Simulation summary

1. Co16Hf6Si7 [No. 225]: r2SCAN maximum local magnetic moment 1.13 Bohr magnetons, μ_0M_s 0.00 T, magnitude of the spin polarisation P at the Fermi energy 0.00 %, energy by which FM order is favored over the best competing order -24 meV per magnetic atom
2. Al4Au3Zr2 [No. 64], (101) surface: r2SCAN vacuum work function 4.38 eV
3. LaCsTe2 [No. 166]: r2SCAN+rVV10 formation energy per atom -1.76 eV atom⁻¹
4. Zn4Te3Se [I-42m]: the study of doping limits (r2SCAN+rVV10, against HSE06's band edges) p-type doping limit above the VBM -0.53 eV, n-type doping limit below the conduction band minimum 0.307 eV